Calculated properties

r2SCAN meta-GGA run on YFe2Ge2 (space group I4/mmm), (001) surface, ending in half a plane of Y over Ge finished: change in distance of the outermost Y atoms from the slab midplane on relaxation = -0.35 Å